Calculated properties

| crystal | symmetry | system | theory | result |
|---|---|---|---|---|
| Hg₂(S₃)(SO₄) | P1̄ | - | DFT-HSE06 | theoretical band gap 2.2 eV |
| ordered W₀.₅Mo₀.₅O₃ | Pmn2₁ | - | r2SCAN+U+rVV10 | volume 12 Å³/atom |
| TaNbSi4 | Amm2 | - | r2SCAN+rVV10 | volume 15 Å³/atom |
| AgCdBeBS₄ | I4̄ | (110) slab | r2SCAN+rVV10 | surface energy 0.6 J/m2 |